Computed values

- otherwise clean GaN(11$\bar{2}$0) surface, reaction CH3* → CH2* + H* (decomposition of an adsorbed fragment; the group's H moves to a surface N atom that is three or more bonds from its site, and its C atom bonds to a surface Ga atom that is two bonds from its site) at two bonded surface atoms (Ga-CH3 and N-H), A = 1.14 nm² per surface cell: r2SCAN+rVV10 (remark: a structure isn't fully relaxed) zero-point correction to the activation barrier -0.11 eV